Simulation summary

- N2O3 (space group P2_12_12_1, orthorhombic): r²SCAN+rVV10 ⟨V_Bader⟩(N) 9.7 Å^3, ⟨V_Bader⟩(O) 15.4 Å^3
- Y2NiPdO6 (space group P2_1/c, monoclinic): r²SCAN+U shifted to the HSE06 gap refractive index in the long-wavelength limit 2.44, high-frequency dielectric constant 5.95, n at 589 nm 2.62, birefringence in the long-wavelength limit 0.069, birefringence Δn at 589 nm 0.088, Abbe value 8.9